TiMn3O6 (R3)
functional: r2SCAN
net magnetic moment μ: 0.30 μB/atom

tetragonal La2FeAlO6 (P4/mmm)
functional: PBE+U
remark: doubtful
net magnetic moment μ: 0.50 μB/atom

orthorhombic Hf2ZrVO8 (Cmmm)
functional: SCAN
net magnetic moment μ: 0.08 μB/atom

tetragonal FePdNi6 (P4/mmm), biaxially strained by +4.5% in the (001) plane, cell otherwise fixed
functional: PBEsol
net magnetic moment μ: 0.87 μB/atom